{"compound": "exchange reaction MoO2Br2(g) + AlI3(g) → MoO2BrI(g) + AlBrI2(g)", "method": "PW6B95-D3(BJ)//ωB97X-D3(BJ)", "remark": "not checked against measurements", "enthalpy of reaction at 298 K [kJ/mol]": -5.7}
{"compound": "dissociative electron attachment to gas-phase CH2Cl2 yielding CH2Cl⁻ + Cl", "method": "B2GP-PLYP-D3(BJ)//ωB97X-D3(BJ)", "remark": "not checked against measurements", "reaction threshold energy from thermochemistry at 0 K [eV]": 2.69}
{"compound": "gas-phase reaction ZnMe(NHtBu) → ZnMe + NHtBu", "method": "a collision-limit estimate on ωB97M-V//PBE0-D3(BJ)", "remark": "not checked against measurements", "maximum possible log10 k∞ at 200 °C, k∞ in s⁻¹": -17.9, "maximum possible log10 k∞ at 300 °C, k∞ in s⁻¹": -11.5, "maximum possible log10 k∞ at 400 °C, k∞ in s⁻¹": -7.0}
{"compound": "Al(N(CH3)2)3/RhAl(110) (Al/Rh-terminated)", "method": "RPBE//rev-vdW-DF2", "remark": "the same calculation in rev-vdW-DF2 missed its lab check", "adsorption energy E_ads (negative = bound) [eV]": -0.83, "formation energy ΔE_f with respect to solid aluminum and gaseous CH4, NH3 and H2 [eV]": 5.62}
{"compound": "As-for-Si substitution at the CSL interface of tetragonal WSi2(110) and TiN(111) (Ti-terminated)", "system": "area per solute 0.71 nm², supercell with 4:9 surface cells, rotation angle 0.2°, in-plane strains in TiN of 1.2% and 0.4%", "method": "DFT (PBEsol)", "remark": "the same calculation in r2SCAN missed its lab check; an idealized interface, with no sites tried inside the TiN; the conductor would break within itself first", "Rice-Wang embrittlement energy per solute atom, signed negative for embrittlers and positive for cohesion enhancers, solute ending up on the TiN fracture surface [eV]": -1.08}
{"compound": "H_i near the m-HfO2(001)/a-SiO2 interface", "system": "0.9 Å into the amorphous SiO2 from interface 1, bonded to 1 O at charge +1, bonded to 1 Si at charge -1, Fermi level at the VBM of monoclinic HfO2, against H2 molecules", "method": "HSE06 hybrid DFT", "remark": "one site in one model; the H stays a proton, with its electrons on the stack's own atoms; not checked against measurements", "ΔE_f, charge state 0 [eV]": 2.23}
{"compound": "one Cr atom on free-standing monolayer 1T-PtSe2 with two Se vacancies, one in each face and as close as they can be", "method": "r2SCAN+rVV10", "remark": "not checked against measurements; may not be converged; a trap on the path costs more to leave; leaving the opening costs more", "barrier to cross the sheet from its landing position [eV]": 0.48}
{"compound": "the aqueous cleavage of the Si-F bond of Si(SiH3)3-F (a cluster model of silicon after a halogen's etch) by OH⁻", "system": "3 further explicit waters, etchant at 1 mol/L, associative path", "method": "LC-ωPBE-D3(BJ)/SMD//B3LYP-D4", "remark": "this method missed its lab check; rough, as its top isn't a saddle", "Gibbs free energy barrier at 25 °C (largest rise from the reactants or any preceding minimum) [kJ/mol]": 23.0, "log10 of the Eyring rate constant per bond (s⁻¹) at 25 °C and 1 M etchant": 8.8}
{"compound": "single Re adatom on a free-standing pristine 1T-TiS2 monolayer", "method": "r2SCAN+rVV10", "remark": "this method missed its lab check; a second code binds it more weakly", "E_bind at the most favourable binding site, free-atom reference, positive when bound [eV]": 5.82, "energy of the transition state for crossing the sheet, with the free atom as zero [eV]": -3.99}
{"compound": "N–Ni pair (neutral atoms, isolated)", "system": "classical trajectories on the repulsive branch of the lowest potential curve found, at the stated c.m. energy", "method": "scalar-relativistic PBE0", "remark": "not checked against measurements", "momentum-transfer cross section at 100 eV [Å²]": 1.89, "momentum-transfer cross section at 300 eV [Å²]": 1.11, "momentum-transfer cross section at 1000 eV [Å²]": 0.557, "momentum-transfer cross section at 3000 eV [Å²]": 0.237}
{"compound": "a-HfO2 with 6.7 F/nm²", "system": "full inhibitor layer of (dimethylamino)trimethylsilane (bound by SiMe3(NMe2) + F* → C2H6N* + SiC3H9F), 1.19 nm² supercell, coverage of 2.5 molecules/nm²", "method": "ωB97M-V//r2SCAN+rVV10", "remark": "r2SCAN+rVV10 missed its lab check on layers' densities and losses; another form might fill its gaps; one patch of a glass that a learned potential made; the slab has a lower form; this layer may not form", "average reaction energy per molecule [eV]": -0.20, "ΔE_rxn for re-adsorbing the most weakly bound molecule [eV]": -0.08}
{"compound": "2H-MoSe2 (P63/mmc) with P on 2.08% of the Se sites (6.7×10²⁰ cm⁻³)", "system": "bulk layered crystal, periodic array of neutral dopants, at the undoped r2SCAN+rVV10 lattice", "method": "r2SCAN on r2SCAN+rVV10 geometries", "remark": "not checked against measurements", "Δ(E_VBM − E_F) on switching on spin-orbit coupling for the pristine host in the rigid-band approximation (RBA) at the same p-type carrier density [eV]": 0.000}
{"compound": "Al2SiO5 on GaN(0001)", "system": "N atom (bonded to 4 Ga at 1.93 to 1.95 Å; 1.6 Å into the GaN from the interface at the Ga face (0001) of GaN) in a stack", "method": "r2SCAN ΔSCF on HSE06 geometries", "remark": "atoms' shifts narrowly missed their lab check; one small model of the interface", "N 1s BE shift (reference: mean peak position inside the GaN) [eV]": 0.12}
{"compound": "otherwise H-covered 4H-SiC(000-1) with bilayer steps", "system": "reaction CH3* + H* → CH4(g) (recombinative desorption) at two neighbouring atoms of a step's edge (Si-CH3 and Si-H), 2.62 nm² cell", "method": "r2SCAN+rVV10", "remark": "not checked against measurements; a state with two lone dangling bonds may have a lower, spin-polarized form; a structure isn't fully relaxed; its electronic state is in doubt", "reaction energy to the separated products [eV]": 2.75, "ΔE_rxn (adsorbed products, before desorption) [eV]": 2.60, "E_des of the gaseous product [eV]": 0.15}
{"compound": "NH3* → NH2* + H* on Mo(110) precovered with 1.1 C6H6/nm²", "system": "in-plane cell area 1.75 nm²", "method": "r2SCAN+rVV10//rev-vdW-DF2", "remark": "the same calculation in rev-vdW-DF2 missed its lab check on clean surfaces' barriers", "reaction barrier measured from the adsorbed reactant [eV]": 0.79, "activation barrier for the back reaction starting from separately adsorbed products [eV]": 1.74}
{"compound": "Cr–La pair (neutral atoms, isolated)", "system": "lowest state found, head-on (180° c.m. scattering), c.m. energies", "method": "scalar-relativistic LDA", "remark": "not checked against measurements", "internuclear separation at closest approach for E = 1 eV [angstrom]": 1.664, "internuclear separation at closest approach for E = 3 eV [angstrom]": 1.607, "internuclear separation at closest approach for E = 10 eV [angstrom]": 1.478, "internuclear separation at closest approach for E = 30 eV [angstrom]": 1.301, "internuclear separation at closest approach for E = 100 eV [angstrom]": 1.065, "internuclear separation at closest approach for E = 300 eV [angstrom]": 0.848}
{"compound": "reaction RuF(CO)3(g) + e⁻ → Ru(CO)3⁺(g) + F(g) + 2e⁻", "method": "r2SCAN-D4//ωB97X-D3(BJ)", "remark": "not checked against measurements", "reaction threshold energy from thermochemistry at 0 K [eV]": 11.95}
{"compound": "Ir3 adsorbed on single-layer 1T-SnS2", "system": "putative global minimum, including any reaction with the surface", "method": "DFT (PBEsol)", "remark": "the same calculation in r2SCAN+rVV10 missed its lab check; it reacts with the surface, and a lower structure may well be missing", "cluster binding energy per atom vs. separated adatoms on the surface (positive = bound) [eV]": 0.85, "formation energy per atom relative to the bulk metal [eV]": 0.76, "E_b = (E_slab + n E_atom − E_cluster/slab)/n [eV]": 7.62}
{"compound": "W(110) (clean surface)", "system": "reaction HfCp2Me2 → Hf(C5H5)2Me* + Me* (HfCp2Me2 = bis(cyclopentadienyl)dimethylhafnium) at a full inhibitor layer of 3-hexyne (bound by hexyne → C6H9* + ½ H2; 3.4 per nm²), A = 1.48 nm² per cell", "method": "r2SCAN+rVV10", "remark": "not checked against measurements; a product has no bond to the surface, and might desorb", "reaction energy with the products still adsorbed, referenced to the separated reactants [eV]": 1.04}
{"compound": "IrAl", "space_group": "Pm-3m", "system": "jump of one host Ir atom into a neighboring Ir vacancy, 2.99 Å jump with fractional vector 1, 0, 0", "method": "PBEsol + a wind-force scattering model", "remark": "the same calculation in r2SCAN missed its lab check; the calculated sign isn't robust; its sign is often wrong in transition metals", "electron-wind coefficient K = Z*_wind ρ for current along the jump (negative for a push along the electron flow) [μΩ cm]": -33}
{"compound": "cubic Ir", "space_group": "Fm-3m", "system": "freestanding (100) thin film (t = 1.16 nm), 6 atomic layers thick, top surface covered by an ordered fluorine overlayer at 6.7 atoms nm⁻²", "method": "r2SCAN meta-GGA", "perpendicular offset Δz of F above the highest-lying atom of the film [angstrom]": 1.56, "minimum distance between adsorbed F and its nearest Ir neighbor [angstrom]": 2.11}
{"compound": "the gas-phase dissociation Ga(allyl)3⁻ → Ga(allyl)2⁻ + allyl", "method": "ωB97M-V//ωB97X-D3(BJ)", "remark": "not checked against measurements", "energy of dissociation at 0 K [eV]": 1.33}
{"compound": "the gas-phase reaction SnH3(SiMe3) → SnH2 + SiHMe3", "method": "transition-state theory on ωB97M(2)//PBE0-D3(BJ)", "remark": "not checked against measurements", "log10 of the high-pressure-limit rate constant in s⁻¹ at 200 °C": -1.1, "log10 of the high-pressure-limit rate constant in s⁻¹ at 300 °C": 1.4, "log10 of the high-pressure-limit rate constant in s⁻¹ at 400 °C": 3.2}
{"compound": "interstitial carbon atom at the commensurate interface between tetragonal MoSi2(110) and the Ta-terminated (0001) surface of WC-type TaN", "system": "area per solute 0.71 nm², supercell with 4:9 surface cells, rotation angle 0.1°, in-plane strains in TaN of 2.8% and 2.5%", "method": "r2SCAN meta-GGA", "remark": "not checked against measurements; an idealized interface, with no sites tried inside the TaN; a lower, rearranged form isn't counted; the host has moments that may be an artifact; the conductor would break within itself first", "interstitial-solute segregation energy to the MoSi2 fracture surface from bulk MoSi2 (negative for favorable segregation) [eV]": -4.33}
{"compound": "amorphous 5:1:3 indium-gallium-zinc oxide", "system": "mean spectrum of 8 random O atoms, quenched sample no. 2, free of defects, convolved with a 1 eV broadening function, energies calibrated on the observed peak of ZnO", "method": "LAK with a full core hole on r2SCAN geometries", "remark": "such values missed their lab check; a learned potential made the glass", "leading-edge position of the O K-edge XAS at σ_abs = 0.25 Mb [eV]": 531.69, "normalized first moment of the O K-edge XAS spectrum over 528–548 eV [eV]": 538.35, "E_peak (O K-edge XAS, peak 1 of 2) [eV]": 533.9, "E_peak (O K-edge XAS, 2nd of 2 peaks) [eV]": 537.0}
{"compound": "ZnEt2 adsorbed on fluorinated α-Al2O3(0001), with 15.3 bridging F per nm²", "system": "molecularly adsorbed at 0.73 per nm²", "method": "HSE06-D3//r2SCAN+rVV10", "remark": "not checked against measurements", "adsorption energy (negative if bound) [eV]": -0.51}
{"compound": "H_i near the SiO2/GaN interface, both polar faces of GaN", "system": "in GaN, 2.2 Å from interface 2 on its N face (000-1) facing SiO2, relaxed with 1 N bond(s) at charge +1 and 3 Ga bond(s) at charge -1", "method": "HISS", "remark": "one site in one model; one charge is only metastable; the same calculation in HSE06 missed its lab check", "thermodynamic charge transition level ε(+1/0) referenced to the GaN valence band maximum [eV]": 4.92}
{"compound": "Mo–Ag pair (neutral atoms, isolated)", "system": "lowest electronic state found, unrestricted calculation", "method": "scalar-relativistic PBE0", "remark": "unlike r2SCAN's", "net number of unpaired spins at a separation of 0.3 Å": 1, "net number of unpaired spins at a separation of 1.2 Å": 1, "net number of unpaired spins at a separation of 1.3 Å": 1}
{"compound": "gaseous TaCl", "system": "name: tantalum monochloride", "method": "ωB97M-V//ωB97X-D3(BJ)", "Ta 5d character of the added electron's orbital in the geometry-optimised anion [%]": 91, "Cl 3p character of the added electron's orbital in the geometry-optimised anion [%]": 4, "residual weight of the relaxed anion's extra-electron orbital after projecting out the occupied free-atom shells [%]": 5, "rms radius of the anion orbital holding the extra electron after geometry relaxation [angstrom]": 1.5}
{"compound": "the reaction Ta(NH)I3* + H* → Ta(NH)I2* + HI* on N-terminated ε-TaN(10-11)", "method": "harmonic transition-state theory on optB88-vdW//rev-vdW-DF2", "remark": "the same calculation in rev-vdW-DF2 missed its lab check on barriers; probably too high; only an estimate, as no saddle converged; a reactant or product has no intact minimum", "300 °C reverse rate constant per site at unit coverages, log10(k/s⁻¹)": -4.4}
{"compound": "a-AlN", "system": "one Kr atom, at the bottleneck of one simulation cell, centered 0.98 Å from the nearest atom of the unperturbed glass, shortest guest–host contact Kr···Al 2.46 Å", "method": "rev-vdW-DF2 on r2SCAN+rVV10 geometries", "remark": "not checked against measurements; a learned potential made the glass; bonds of the glass change; a lower path may be missing", "gas permeation barrier, taken as the maximum insertion energy along the easiest path through the glass with respect to the free gas [eV]": 9.21, "E_TS − E_min for diffusion (TS: highest point of the easiest path through the glass, min: lowest-energy site) [eV]": 5.24}
{"compound": "cubic Zr3Al", "space_group": "Pm-3m", "system": "Zr excess of 0.2 at.%", "method": "RPBE + dilute-defect thermodynamics", "remark": "the same calculation in r2SCAN missed its lab check on diffusion in compounds", "apparent activation energy for diffusion by the Al vacancy mechanism at 300 °C, including vacancy formation and migration [eV]": 3.60, "apparent activation energy for diffusion by the Zr vacancy mechanism at 300 °C, including vacancy formation and migration [eV]": 3.16, "Q_eff (300 °C, Al antisite-vacancy pair, formation + migration) [eV]": 4.61, "E_a = E_f + E_m for diffusion by the Al interstitial mechanism at 300 °C, effective value [eV]": 4.37, "E_a = E_f + E_m for diffusion by the Zr interstitial mechanism at 300 °C, effective value [eV]": 4.56}